Simulation summary

rev-vdW-DF2 predicts that C2H6* → C2H5* + H* on Mo(111) (remark: not checked against measurements) has a reaction energy for separately adsorbed reactants and products of -0.36 eV.